At the CHGNet 0.3.0 (machine-learned potential) level, BaSrTi2O6 (P4mm) (+3% biaxial strain in the (001) plane) shows a ΔE vs. the undeformed cell of 17.08 meV/atom and an average in-plane stress (σxx + σyy)/2 (tensile > 0) of 6.902 GPa.